Calculated properties

compound  system  method  remark  result
H2(ads) → 2 H(ads) on Ir(111) with 6.8 preadsorbed I atoms per nm²  1.03 nm² cell  RPBE//rev-vdW-DF2  getting through the layer probably has a higher barrier; no saddle was found on the path  energy of the proposed path's top above the separately adsorbed products 0.17 eV; energy of the proposed path's top relative to the gas-phase reactant 0.47 eV
MoOI2* → MoOI* + I* on Mo(110) precovered with 10.7 O/nm²  1.12 nm² cell  optB88-vdW//rev-vdW-DF2  the same calculation in rev-vdW-DF2 missed its lab check on clean surfaces' barriers; the layer rearranges into a higher form than its reference, and a lower one may exist; the layer has a lower arrangement that the search missed; the barrier may be too high, as the path starts above the reactants' lowest state; no saddle, and the path may rise further  energy of the proposed path's top above the separately adsorbed products 2.35 eV
splitting of adsorbed O2 into 2 adsorbed oxygen atoms on the ruthenium (0001) surface bearing 1.9 acetylacetonate groups per square nanometer  1.59 nm² cell, acac: acetylacetonate  rev-vdW-DF2  this method missed its lab check on clean surfaces' barriers; no saddle, as the path falls straight to the products  energy of the proposed path's top above the separately adsorbed products 3.36 eV
reaction CuCl* → Cu* + Cl* on Al-terminated θ-CuAl2(001) precovered with 21.9 Cu per nm²  1.46 nm² cell  RPBE//rev-vdW-DF2  the surface itself rearranges; the layer rearranges into a lower form than its reference; the layer has a lower arrangement that the search missed; the layer is metastable; no saddle was found on the path; a reactant or product has no intact minimum  energy of the proposed path's top above the separately adsorbed products 0.35 eV
reaction NiCl* → Ni* + Cl* on Al/Ni-terminated NiAl(110) precovered with 7.5 AlCl per nm²  0.94 nm² cell  rev-vdW-DF2  this method missed its lab check on clean surfaces' barriers; the layer rearranges into a higher form than its reference, and a lower one may exist; an adsorbed state may be short-lived; the barrier may be far too high, as the top wasn't joined to the reactant; no saddle, as the path falls straight to the products  energy of the proposed path's top above the separately adsorbed products 1.30 eV
surface reaction SiH4* → SiH3* + H* on the silicon-terminated (111) face of C54-phase TiSi2 at an initial N(CH3)2 coverage of 3.7 per nm²  1.36 nm² cell  optB88-vdW//rev-vdW-DF2  the same calculation in rev-vdW-DF2 missed its lab check on clean surfaces' barriers; the barrier may be far too high, as the top wasn't joined to the reactant; no saddle, as the path falls straight to the products  energy of the proposed path's top above the separately adsorbed products 0.82 eV; energy of the proposed path's top relative to the gas-phase reactant 0.31 eV
reaction Co(CH2CHCH2)* → Co* + CH2CHCH2* on Co/Si-terminated CoSi(100) precovered with 8.5 SiCl per nm²  1.17 nm² cell  optB88-vdW//rev-vdW-DF2  the same calculation in rev-vdW-DF2 missed its lab check on clean surfaces' barriers; the layer rearranges into a higher form than its reference, and a lower one may exist; the program warned about an electronic state; an adsorbed state may be short-lived; the search may have missed a lower arrangement of the layer; a lower path may have been missed; no saddle, and the path may rise further  energy of the proposed path's top above the separately adsorbed products 0.25 eV